First-principles data

H-covered Ru(0001) (1 ML, fcc sites), reaction Hf(NMe2)4 → HfC8H24N4(H)* (in which its N bonds to the surface's H, with what it took from the surface in brackets; Hf(NMe2)4 = tetrakis(dimethylamido)hafnium), cell footprint 1.01 nm² by RPBE//r2SCAN+rVV10 (remark: not checked against measurements) → reaction energy before product desorption, relative to the separated reactants, with the surface annealed 0.91 eV
amorphous HfO2 with 6.7 OH per nm², trichloro(cyclopentadienyl)hafnium adsorbed on a full inhibitor layer of butanethiol (bound by BuSH + OH* → C4H9S* + H2O; 3.3 per nm²), 1.19 nm² cell by transition-state theory on r2SCAN+rVV10 (remark: not checked against measurements; one patch of a glass that a learned potential made; with estimated vibrations) → Arrhenius activation energy of molecular desorption at 250 °C 1.34 eV, log10(ν_des / s⁻¹) for desorption of the intact molecule at 250 °C 18.9, log10 of the rate coefficient for molecular desorption in s⁻¹ at 150 °C 3.0, log10 of the rate coefficient for molecular desorption in s⁻¹ at 250 °C 6.0, log10 of the rate coefficient for molecular desorption in s⁻¹ at 350 °C 8.1
amorphous SiO2 with 4.1 OH per 100 Å² of surface, reaction O-[C3H9Si]* + LaCp3 → O-La(C5H5)2* + [C3H9Si]C5H5 (LaCp3 = tris(cyclopentadienyl)lanthanum) at a full inhibitor layer of (dimethylamino)trimethylsilane (bound by SiMe3(NMe2) + H* → SiC3H9* + C2H7N; 2.8 per nm²), less one molecule per cell,, 10 Pa gas pressure, 1.45 nm² cell by transition-state theory on optB88-vdW//r2SCAN+rVV10 (remark: not checked against measurements; one patch of a glass that a learned potential made; the slab has a lower form; with estimated vibrations) → log10 of the forward rate constant from the adsorbed state (s⁻¹) at 250 °C -17.7
bare TiN(100), (1,3-cyclohexadiene)(p-cymene)ruthenium adsorbed on a full inhibitor layer of acetylacetone (enol) (bound by Hacac → C5H7O2* + ½ H2; 3.4 per nm²), 1.78 nm² cell by r2SCAN+rVV10 (remark: its electronic state is in doubt) → shortest intermolecular H···H contact (molecule to inhibitor) 2.14 Å, elevation of the precursor's Ru above the highest non-hydrogen atom of the undisturbed layer 3.8 Å, net Bader charge of the adsorbed molecule 0.00 e
clean Cu(111) surface, reaction [C4H9S]* + Ru(C6H6)(chd) → [C4H9S]Ru(C6H6)* + chd (Ru(C6H6)(chd) = (benzene)(1,3-cyclohexadiene)ruthenium) at a full inhibitor layer of butanethiol (bound by BuSH → C4H9S* + ½ H2; 6.1 per nm²), 10 Pa gas pressure, 1.48 nm² cell by transition-state theory on optB88-vdW//r2SCAN+rVV10 (remark: not checked against measurements; from a constrained structure, not a true saddle; with estimated vibrations) → log10 of the forward rate constant from the adsorbed state (s⁻¹) at 250 °C -62.1
bare W(110), reaction WF6 → WF5* + F*, 1.13 nm² cell by RPBE//r2SCAN+rVV10 (remark: r2SCAN+rVV10 missed its lab check on barriers; a lower, reacted state exists) → transition-state energy relative to the adsorbed state 0.14 eV